First-principles data

We ran r2SCAN meta-GGA on H-type La2Si2O7 [P-1] and found that its linear thermal expansion coefficient α$_{a}$ at 300 K is 8.6 10⁻⁶/K, its linear thermal expansion coefficient α$_{b}$ at 300 K is 11.4 10⁻⁶/K and its α$_{c}$(300 K) is 9.9 10⁻⁶/K.